DFT results

- Al0.125Ga0.875P/GaP heterojunction on GaP(001): HSE06+SOC conduction band offset (GaP relative to Al0.125Ga0.875P) 0.061 eV, valence band offset (Al0.125Ga0.875P relative to GaP) -0.073 eV, calculated band gap of Al0.125Ga0.875P 2.230 eV, calculated band gap of GaP 2.218 eV
- L12 HfIr3 (100) on a monoclinic Ni3Sn4 (001) substrate: r2SCAN+rVV10 work of separation 4.67 J/m^2, minimum interfacial distance 2.61 Å, work function of HfIr3 minus that of Ni3Sn4 0.74 eV
- AlGaAs2 (110)/NbSi2 interface: r2SCAN with HSE06 band edges (remark: this method failed a lab check: a barrier's change between two contacts on one III–V crystal; this method failed a lab check: a barrier's change between two nitrides or other such compounds on Si or Ge) electron Schottky barrier 0.91 eV, hole Schottky barrier 0.83 eV
- monolayer phosphorene on Pt(110): r2SCAN+rVV10 with HSE06 band edges (remark: the sheet didn't stay whole; this method failed a lab check: a barrier's change between two contacts, against spectra) electron Schottky barrier 0.618 eV, hole Schottky barrier 0.899 eV
- berlinite-structured GaPO4 (01−12) covered by Mo (110): r2SCAN+rVV10 with HSE06 band edges electron Schottky barrier 2.52 eV
- HfN on AlGaN2(10-10): r2SCAN γ_int 0.00 J/m^2
- Sr in Ni at 700 K: r2SCAN free energy of solute segregation to grain boundaries -2.278 eV, minimum segregation energy -2.458 eV, volume change per dissolved impurity atom 16.338 Å^3
- AlAs/In0.5Al0.5P heterojunction on GaAs(001): HSE06+SOC conduction band offset (In0.5Al0.5P relative to AlAs) 0.010 eV, valence band offset (AlAs relative to In0.5Al0.5P) 0.218 eV, calculated band gap of AlAs 1.971 eV, calculated band gap of In0.5Al0.5P 2.199 eV
- Si (111)/Rh2Ge interface: r2SCAN γ_int -0.71 J/m^2
- hexagonal NbAu2 (10-11) on a SiO2 (100) [P4_12_12] substrate: r2SCAN+rVV10 with HSE06 band edges (remark: this method failed a lab check: a barrier's change between two metals on one substrate) electron Schottky barrier 3.31 eV, hole Schottky barrier 4.25 eV
- C15 PrMg2 (110) on a cubic CdSe (110) substrate: r2SCAN+rVV10 minimum interfacial distance 2.76 Å, potential step due to the interface dipole -1.25 eV
- ThH2-structured Pt2Si (112) covered by Pt (111): r2SCAN+rVV10 work of separation 3.53 J/m^2, effective work of adhesion min(W_sep, 2γ_metal) 3.53 J/m^2, contact angle (CA) 47 °, metal–substrate distance 2.05 Å